Within DFT-PBEsol, Al4GaP4Sb (space group Cm, #8) is found to have a theoretical band gap E_g of 0.59 eV.